## Ag2AsS4Tl in I222, no. 23, (010) facet, 10.1 Å film
hybrid DFT (HSE06) results
electron affinity: 3.75 eV

## AsFrK2 in Fm-3m, no. 225, (110) facet, 11.7 Å film
DFT (r2SCAN) results
electron affinity: 1.92 eV

## PbS2Sn, (10-10)-cut slab, about 8 Å thick ({211} on the underlying cubic axes), with Hg for the outermost Pb
hybrid DFT (HSE06) results
electron affinity: 4.21 eV

## In2S in P31m, no. 157, (10-10) facet, 5.7 Å film
DFT (r2SCAN) results
electron affinity: 3.52 eV